DFT results

MgNi2Cu3 in P6/mmm by DFT (r2SCAN) -> density of states within about 0.4 eV of the Fermi level 0.678 states/eV per atom
TaPt2 in I4/mmm, Co substituting for Pt, 1 in 18 by hybrid DFT (HSE06) -> density of states within about 0.4 eV of the Fermi level 0.263 states/eV per atom
TaW7 in P4/mmm by DFT (PBEsol) -> density of states within about 0.4 eV of the Fermi level 0.405 states/eV per atom
orthorhombic intermetallic Fe₁₃Ga₃ in Amm2, cadmium replacing gallium (next to 12 Fe and 2 Ga), 1 in 6 by DFT (r2SCAN) -> density of states within about 0.4 eV of the Fermi level 0.512 states/eV per atom, spin polarisation near the Fermi level -38.66 %, net spin moment of the cell 68.39 μB, largest spin moment on one atom 2.818 μB
cubic calcium zinc nitride Ca₃ZnN in Pm3̄m, oxygen replacing nitrogen, 1 in 8 by DFT (PBEsol) (remark: doubtful) -> density of states within about 0.4 eV of the Fermi level 0.671 states/eV per atom
Hf6Fe5Ni in Immm by DFT (PBEsol) -> density of states within about 0.4 eV of the Fermi level 0.686 states/eV per atom, shear modulus (Hill average) 69.45 GPa, Young's modulus (Hill average) 185.0 GPa, Poisson's ratio (Hill average) 0.332, longitudinal speed of sound in a polycrystal 4.601 km/s, transverse speed of sound in a polycrystal 2.310 km/s
cubic intermetallic YbCu₄In in F4̄3m, neutral ytterbium monovacancy, 24-atom cell by AM05 (remark: doubtful) -> density of states within about 0.4 eV of the Fermi level 0.488 states/eV per atom
cubic intermetallic MgYAuCu in F4̄3m, nickel replacing gold, 1 in 8 by DFT (r2SCAN) -> density of states within about 0.4 eV of the Fermi level 0.579 states/eV per atom